DFT results

crystal, space group, case, theory, remark, result
"bare Si(100), with buckled dimers (p(2×2))", -, "C atom (in CH3; bonded to 3 H, and to Si of the surface) of reacted ZnMe2 (split into CH3Zn (on Si) and CH3 (on Si)), coverage 0.85 per nm²", r²SCAN on r²SCAN+rVV10 geometries, other products may be lower, "C Bader charge (ground state) -0.77 e; Q_Bader of C (final state, incl. core-hole charge) -1.36 e; number of electrons gained by the adsorbate on core-hole formation from Bader analysis, which overestimates the charge transfer 0.23"
gas-phase dissociative ionization e⁻ + GaCl(NMe2)2 → GaCl(NMe2) + NMe2⁺ + 2 e⁻, -, -, ωB97M-V//ωB97X-D3(BJ), "not checked against measurements; a ground state's spin is unsure; the ion is taken intact, though it has a lower isomer", reaction threshold energy from thermochemistry at 0 K 11.92 eV
[Ti(C₃H₃O₄)₂(OH)₂(H₂O)] species in an aqueous medium, -, "distorted octahedral, singlet, ligand bound by 3 carboxyl O, protonated at carboxyl O ×2; ligand, in any protonation state: malonate", ωB97M-V/SMD//B3LYP-D4 with no outer waters, -, smallest Ti–O_carboxyl WBI 0.28; maximum bond order (Wiberg) between Ti and a coordinated carboxyl O 0.61; minimum Ti–OH Wiberg bond order 1.04; largest Ti–O(hydroxo) Wiberg bond index 1.13; Wiberg bond index for Ti–O(aqua) 0.25
single phosphorus atom substituted into the copper lattice 5.4 Å beneath the (100) face, -, -, rev-vdW-DF2, this method missed its lab check on pure metals, "E_subst for P replacing Cu, with μ(P) = E(PH₃, gas) − (3/2)E(H₂, gas) and μ(Cu) = E(solid Cu) per atom -0.22 eV"
the aqueous cleavage of the Si-O bond of SiH2(SiH3)-OH (a cluster model of silicon) by F⁻, -, "3 further explicit waters, etchant at 1 mol/L, associative path", ωB97M-V/C-PCM//B3LYP-D4, "this method missed its lab check; rough, as its top isn't a saddle", maximum Gibbs energy rise from the reactants or any minimum to a later transition state at 25 °C 85.7 kJ/mol; base-10 logarithm of the per-bond Eyring rate in s⁻¹ at 25 °C and an etchant concentration of 1 mol L⁻¹ -2.2
orthorhombic Rh₂Si, Pnma, "randomly placed Si atoms on Rh sites, defect-to-lattice-site ratio 6.2:100, corresponding to 9% of the rhodium positions", DFT (PBEsol), the perfect host distorts too, d_min(Si–Si) 2.44 Å; minimum Si–Rh nearest-neighbor distance 2.26 Å; d_min(Rh–Rh) 2.67 Å
reaction Ru(EtCp)(dmpd)* → Ru(CH3C(CH)CHC(CH2)CH3)(EtCp)* + H* on Ru(0001) precovered with 3.8 NH per nm², -, "1.59 nm² cell, dmpd: 2,4-dimethylpentadienyl", rev-vdW-DF2, this method missed its lab check on clean surfaces' barriers, activation energy from the adsorbed reactant 0.65 eV; ΔETS relative to the clean surface (gas-phase reference for both) 0.86 eV
free pair of neutral scandium and iron atoms, -, "lowest electronic state found, relative to the separated-atom limit", scalar-relativistic PBE0, not checked against measurements, E_int at R = 0.2 Å 10221.9 eV; E_int at R = 0.25 Å 6317.0 eV; E_int at R = 0.3 Å 4050.2 eV; E_int at R = 0.35 Å 2710.6 eV; E_int at R = 0.4 Å 1895.2 eV; E_int at R = 0.45 Å 1378.7 eV